Calculated properties

1. Cd2Ge2AsP3 (C2), +2% uniaxial strain along [100], other dimensions held: r2SCAN+rVV10 elastic strain energy 3.316 meV per atom, uniaxial stress σ (positive in tension) 2.295 GPa
2. SnGeSTe (R3m), +0.8% biaxial strain in the (0001) plane: DFT (PBEsol) elastic strain energy 0.821 meV per atom, average in-plane stress (tensile positive) 0.708 GPa